First-principles data

HSE06+D3 gives La2HFCl4 [C2/m, monoclinic] a density of 3.814 g/cm^3, a mean nearest-neighbor separation of 2.627 angstrom, a unit cell dimension a of 27.20 angstrom, a cell parameter along the b axis of 4.090 angstrom, a lattice constant c of 7.128 angstrom and an interaxial angle β in the conventional cell of 105.1 deg.

r2SCAN meta-GGA gives La6InPb2 [P-62m, hexagonal] a density of 7.279 g/cm^3, a mean nearest-neighbor separation of 3.356 angstrom, a unit cell dimension a of 8.851 angstrom, a lattice constant c of 4.582 angstrom and a Pb–neighbour distance averaged over the 9 closest atoms of 3.435 angstrom.

DFT (PBEsol) gives ordered Zn0.5Cd0.5GePAs [C2, monoclinic] a density of 4.985 g/cm^3, a mean nearest-neighbor separation of 2.397 angstrom, a unit cell dimension a of 8.005 angstrom, a cell parameter along the b axis of 11.07 angstrom, a lattice constant c of 5.641 angstrom and an interaxial angle β in the conventional cell of 134.6 deg.

DFT (PBEsol) predicts that Pd4NiPt4 [I4/mmm, tetragonal] has a density of 16.25 g/cm^3, a mean nearest-neighbor separation of 2.687 angstrom, a unit cell dimension a of 8.184 angstrom, a lattice constant c of 3.858 angstrom, a Ni–neighbour distance averaged over the 12 closest atoms of 2.700 angstrom and a Pt–neighbour distance averaged over the 12 closest atoms of 2.723 angstrom.

HSE06 hybrid DFT predicts that Ru4Sb3AsS4 [P1] has a density of 7.645 g/cm^3, a mean nearest-neighbor separation of 2.380 angstrom, a unit cell dimension a of 6.095 angstrom, a cell parameter along the b axis of 6.100 angstrom, a lattice constant c of 6.168 angstrom and an As–neighbour distance averaged over the 4 closest atoms of 2.435 angstrom.

r2SCAN meta-GGA gives Ti12Al2SnPb [P3m1, trigonal] a density of 5.701 g/cm^3, a mean nearest-neighbor separation of 2.851 angstrom, a unit cell dimension a of 5.839 angstrom, a lattice constant c of 9.414 angstrom, a Sn–neighbour distance averaged over the 12 closest atoms of 2.924 angstrom and a Pb–neighbour distance averaged over the 12 closest atoms of 2.935 angstrom.

r2SCAN meta-GGA gives Sr2SnPbH12 [R-3, rhombohedral] a density of 4.566 g/cm^3, a mean nearest-neighbor separation of 1.980 angstrom, a unit cell dimension a of 6.943 angstrom, a lattice constant c of 13.41 angstrom, a Pb–neighbour distance averaged over the 6 closest atoms of 1.938 angstrom and a Sn–neighbour distance averaged over the 6 closest atoms of 1.859 angstrom.

HSE06 hybrid DFT predicts that ordered Hf0.75Zr0.25MnRhGe [P-43m, cubic] has a density of 11.12 g/cm^3, a mean nearest-neighbor separation of 2.655 angstrom, a unit cell dimension a of 6.138 angstrom, a Zr–neighbour distance averaged over the 8 closest atoms of 2.664 angstrom and a Hf–neighbour distance averaged over the 8 closest atoms of 2.656 angstrom.

HSE06 hybrid DFT gives ordered Mg0.5Zn0.5Pb3S3Se [Imm2, orthorhombic] a density of 6.950 g/cm^3, a mean nearest-neighbor separation of 2.751 angstrom, a unit cell dimension a of 8.315 angstrom, a cell parameter along the b axis of 8.353 angstrom, a lattice constant c of 11.58 angstrom and a Mg–neighbour distance averaged over the 6 closest atoms of 2.782 angstrom.

DFT (PBEsol) gives ZnIn2SnN4 [Pmm2, orthorhombic] a density of 6.716 g/cm^3, a mean nearest-neighbor separation of 2.067 angstrom, a unit cell dimension a of 3.456 angstrom, a cell parameter along the b axis of 6.924 angstrom, a lattice constant c of 4.853 angstrom and an In–neighbour distance averaged over the 4 closest atoms of 2.157 angstrom.

r2SCAN meta-GGA gives Zr12O3N [P312, trigonal] a density of 6.639 g/cm^3, a mean nearest-neighbor separation of 2.290 angstrom, a unit cell dimension a of 5.684 angstrom, a lattice constant c of 10.34 angstrom, an O–neighbour distance averaged over the 6 closest atoms of 2.300 angstrom and a N–neighbour distance averaged over the 6 closest atoms of 2.278 angstrom.

HSE06 hybrid DFT gives LaInZnSe3 [P2_1/m, monoclinic] a density of 4.949 g/cm^3, a mean nearest-neighbor separation of 2.762 angstrom, a unit cell dimension a of 9.270 angstrom, a cell parameter along the b axis of 4.262 angstrom, a lattice constant c of 9.694 angstrom and an interaxial angle β in the conventional cell of 103.1 deg.

r2SCAN meta-GGA predicts that Hf3Sc3Ru4Ga2 [I4/mmm, tetragonal] has a density of 9.779 g/cm^3, a mean nearest-neighbor separation of 2.779 angstrom, a unit cell dimension a of 4.612 angstrom, a lattice constant c of 19.39 angstrom, a Sc–neighbour distance averaged over the 14 closest atoms of 3.002 angstrom and a Hf–neighbour distance averaged over the 14 closest atoms of 3.003 angstrom.

r2SCAN meta-GGA gives ordered RbMo0.5W0.5Br6 [R-3m, rhombohedral] a density of 4.360 g/cm^3, a mean nearest-neighbor separation of 2.638 angstrom, a unit cell dimension a of 10.14 angstrom, a lattice constant c of 18.10 angstrom, a W–neighbour distance averaged over the 6 closest atoms of 2.482 angstrom and a Mo–neighbour distance averaged over the 6 closest atoms of 2.515 angstrom.

r2SCAN meta-GGA predicts that Sr4Ir3PtSi4 [I-42m, tetragonal] has a density of 6.922 g/cm^3, a mean nearest-neighbor separation of 2.661 angstrom, a unit cell dimension a of 5.757 angstrom, a lattice constant c of 17.87 angstrom, an Ir–neighbour distance averaged over the 4 closest atoms of 2.396 angstrom and a Pt–neighbour distance averaged over the 4 closest atoms of 2.448 angstrom.

HSE06 hybrid DFT predicts that Cs4Co2SeS3F2 [Cm, monoclinic] has a density of 5.262 g/cm^3, a mean nearest-neighbor separation of 2.637 angstrom, a unit cell dimension a of 23.77 angstrom, a cell parameter along the b axis of 3.705 angstrom, a lattice constant c of 6.415 angstrom and an interaxial angle β in the conventional cell of 105.5 deg.

r2SCAN meta-GGA gives Al2CoCu2 [Fmmm, orthorhombic] a density of 6.671 g/cm^3, a mean nearest-neighbor separation of 2.479 angstrom and an Al–neighbour distance averaged over the 14 closest atoms of 2.656 angstrom.

r2SCAN meta-GGA gives PbGe3Sn8S8Te2Se2 [Cm, monoclinic] a density of 5.183 g/cm^3, a mean nearest-neighbor separation of 2.640 angstrom, a unit cell dimension a of 6.072 angstrom, a cell parameter along the b axis of 17.99 angstrom, a lattice constant c of 11.99 angstrom and an interaxial angle β in the conventional cell of 90.66 deg.

HSE06 hybrid DFT predicts that Zr4TiSn3O16 [Pmm2] has a density of 5.814 g/cm^3, a mean nearest-neighbor separation of 2.049 angstrom, a unit cell dimension a of 3.191 angstrom, a cell parameter along the b axis of 6.781 angstrom, a lattice constant c of 13.53 angstrom and a Ti–neighbour distance averaged over the 6 closest atoms of 2.006 angstrom.

HSE06 hybrid DFT predicts that CaAlGeO4F [C2/c] has a density of 4.029 g/cm^3, a mean nearest-neighbor separation of 1.850 angstrom, a unit cell dimension a of 6.602 angstrom, a cell parameter along the b axis of 8.688 angstrom, a lattice constant c of 7.101 angstrom and an interaxial angle β in the conventional cell of 115.7 deg.

r2SCAN meta-GGA predicts that silver(I) arsenate [R3c, rhombohedral] has a density of 6.623 g/cm^3, a mean nearest-neighbor separation of 1.915 angstrom, a unit cell dimension a of 8.675 angstrom, a lattice constant c of 10.68 angstrom and an As–neighbour distance averaged over the 4 closest atoms of 1.711 angstrom. Measurements on Ag3AsO4 (P-43n) find a density of 6.657 g/cm³.

r2SCAN meta-GGA predicts that BaAlAsPO8 [P3m1] has a density of 3.890 g/cm^3, a mean nearest-neighbor separation of 1.728 angstrom, a unit cell dimension a of 5.190 angstrom, a lattice constant c of 7.286 angstrom and a P–neighbour distance averaged over the 4 closest atoms of 1.535 angstrom.

r2SCAN meta-GGA predicts that Sr6IrRhC6P4N2 [Pm, monoclinic] has a density of 3.997 g/cm^3, a mean nearest-neighbor separation of 1.929 angstrom, a unit cell dimension a of 9.262 angstrom, a cell parameter along the b axis of 5.664 angstrom, a lattice constant c of 9.305 angstrom and an interaxial angle β in the conventional cell of 117.2 deg.

DFT (PBEsol) predicts that NaZn2AlSeS3 [Cm, monoclinic] has a density of 3.417 g/cm^3, a mean nearest-neighbor separation of 2.342 angstrom, a unit cell dimension a of 8.052 angstrom, a cell parameter along the b axis of 8.206 angstrom, a lattice constant c of 6.528 angstrom and an interaxial angle β in the conventional cell of 126.7 deg.

r2SCAN meta-GGA predicts that Cu6BiSbSe8 [Amm2, orthorhombic] has a density of 6.024 g/cm^3, a mean nearest-neighbor separation of 2.425 angstrom, a unit cell dimension a of 8.141 angstrom, a cell parameter along the b axis of 8.054 angstrom, a lattice constant c of 11.30 angstrom and a Sb–neighbour distance averaged over the 4 closest atoms of 2.677 angstrom.

DFT (PBEsol) predicts that CoRuCu16 [C2/m, monoclinic] has a density of 9.496 g/cm^3, a mean nearest-neighbor separation of 2.507 angstrom, a unit cell dimension a of 8.377 angstrom, a cell parameter along the b axis of 7.574 angstrom, a lattice constant c of 7.178 angstrom and an interaxial angle β in the conventional cell of 115.3 deg.

HSE06 hybrid DFT gives ordered CuSn0.5Si0.5F6 [P-1, triclinic] a density of 4.058 g/cm^3, a mean nearest-neighbor separation of 1.828 angstrom, a unit cell dimension a of 5.117 angstrom, a cell parameter along the b axis of 5.384 angstrom, a lattice constant c of 7.471 angstrom and a Si–neighbour distance averaged over the 6 closest atoms of 1.702 angstrom.

r2SCAN+D3(BJ) predicts that ordered Pd3Te0.5Se3.5 [Cm, monoclinic] has a density of 7.902 g/cm^3, a mean nearest-neighbor separation of 2.489 angstrom, a unit cell dimension a of 22.46 angstrom, a cell parameter along the b axis of 3.777 angstrom, a lattice constant c of 6.566 angstrom and an interaxial angle β in the conventional cell of 95.46 deg.

r2SCAN meta-GGA predicts that Ta2AgPd3Cu2 [I4/mmm, tetragonal] has a density of 12.69 g/cm^3, a mean nearest-neighbor separation of 2.676 angstrom, a unit cell dimension a of 5.674 angstrom, a lattice constant c of 14.89 angstrom, an Ag–neighbour distance averaged over the 12 closest atoms of 2.777 angstrom and a Pd–neighbour distance averaged over the 12 closest atoms of 2.770 angstrom.

r2SCAN meta-GGA predicts that Sr3PtAl3Sn2 [P-62m, hexagonal] has a density of 5.661 g/cm^3, a mean nearest-neighbor separation of 2.955 angstrom, a unit cell dimension a of 7.556 angstrom, a lattice constant c of 4.605 angstrom and an Al–neighbour distance averaged over the 6 closest atoms of 2.886 angstrom.

r2SCAN meta-GGA predicts that YAgSe2 [P2/m, monoclinic] has a density of 5.594 g/cm^3, a mean nearest-neighbor separation of 2.696 angstrom, a unit cell dimension a of 6.951 angstrom, a cell parameter along the b axis of 4.191 angstrom, a lattice constant c of 7.230 angstrom and an interaxial angle β in the conventional cell of 90.68 deg. As measured, YAgSe2 (orthorhombic, AgErSe2 type, P212121) has a density of 5.79 g/cm³ (X-ray density).

DFT (PBEsol) predicts that BaSrIrBiO6 [P1] has a density of 8.225 g/cm^3, a mean nearest-neighbor separation of 2.124 angstrom, a unit cell dimension a of 5.816 angstrom, a cell parameter along the b axis of 5.861 angstrom, a lattice constant c of 5.902 angstrom and a Ba–neighbour distance averaged over the 12 closest atoms of 2.982 angstrom.